crystal & symmetry & case & functional & remark & result \\
\hline
SrPbBa2O4 & P4/mmm & - & WC & - & electron band mass 0.37 mₑ \\
stannite SnCdCu2Se4 & I-42m & +3% strain applied along the [001] axis & r2SCAN & - & lowest zone-center optical phonon frequency (negative if imaginary) 49.54 1/cm \\
Zn4OTeS2 & P-42m & - & r2SCAN & - & formation energy referenced to the P-43m phases of Zn4OS3 and Zn4OTe3 48.85 meV/atom \\
TaHf2N & Cmmm & - & HSE06 & doubtful & ⟨vF⟩ 5.345 10⁵ m/s \\
VMn2CrTa2 & C2/m & - & BLYP & - & calculated band gap 0.0 eV \\
ZrSe & Cmcm & - & RPA@r2SCAN & doubtful: it includes the strain energy of another functional's geometry & energy per atom referenced to the P-6m2 structure 88.41 meV/atom \\
FeIr7 & Fm-3m & - & PBEsol & not the ground state & magnetization M 0.4 μ_B/atom \\
Li4CaP2 & R-3m & - & LDA & - & hole effective mass (harmonic mean over directions) 0.403 mₑ \\
InAlTe2 & I222 & - & PBEsol & - & E_f -0.2 eV/atom \\
Zr2S3Se & Pm & - & vdW-DF3-opt1 & - & lowest zone-center optical phonon frequency (negative if imaginary) 69.36 1/cm \\
Ag2SnGeCl6 & R3 & - & r2SCAN & - & lowest zone-center optical phonon frequency (negative if imaginary) 33.46 1/cm; one-third of the trace of the high-frequency dielectric tensor 3.512; static refractive index n(0) averaged over directions 1.874; linear birefringence (e-ray index minus o-ray index) -0.054 \\
hcp Ru & P63/mmc & - & PET-OMAD-S (machine-learned potential) & - & lowest zone-center optical phonon frequency (negative if imaginary) 208.1 1/cm \\